Computed values

formula & symmetry & method & mean Bader basin volume (Rh) [Å³] & mean Bader basin volume (Ti) [Å³] & mean Bader basin volume (Te) [Å³] \\
\hline
RhTiTe4 & C2/m, No. 12 & r2SCAN+rVV10 & 17.2 & 10.8 & 33.0 \\